Simulation summary

Task: estimate the PBEsol result for Ti₂Tl₃ (Fdd2).
Answer: E_f 0.14 eV atom⁻¹